Calculated properties

* Ga1 In1 O4 Zn1 (space group P2/m, No. 10), Si_Ga-Fᵢ pair, Ga and Zn ordered in rows, charge +1, spin 1/2, about C1 symmetry, nucleus: Zn with 5 O at 1.95 to 2.17 Å, 2.0 Å from the atom with the most spin: HSE06 (remark: a lower, rearranged state exists; the isotropic part lacks core polarization) smallest-magnitude principal value of the ⁶⁷Zn hyperfine tensor -22.0 MHz, zinc-67 hyperfine interaction along the principal axis of intermediate coupling strength -23.9 MHz, ⁶⁷Zn principal hyperfine coupling constant (largest in magnitude) -25.4 MHz
* zincite (ZnO), point defect C_O, charge 0, spin 1, about C1 symmetry, nucleus: Zn with 3 O at 1.96 to 2.01 Å and 1 C at 2.01 Å, 2.01 Å from the atom with the most spin: HSE06 (remark: the isotropic part lacks core polarization) smallest-magnitude principal value of the ⁶⁷Zn hyperfine tensor 17.2 MHz, zinc-67 hyperfine interaction along the principal axis of intermediate coupling strength 18.8 MHz, ⁶⁷Zn principal hyperfine coupling constant (largest in magnitude) 32.7 MHz
* diamond cubic Si (space group Fd-3m, No. 227), Zn_Si-Hᵢ pair, charge 0, spin 1/2, about C1 symmetry, nucleus: Zn with 1 H at 1.75 Å and 3 Si at 2.33 to 2.39 Å, part of the defect, 2.39 Å from the atom with the most spin: HSE06 (remark: probably depends on the cell's size; the isotropic part lacks core polarization) smallest-magnitude principal value of the ⁶⁷Zn hyperfine tensor -3.35 MHz, zinc-67 hyperfine interaction along the principal axis of intermediate coupling strength -35.3 MHz, ⁶⁷Zn principal hyperfine coupling constant (largest in magnitude) -37.9 MHz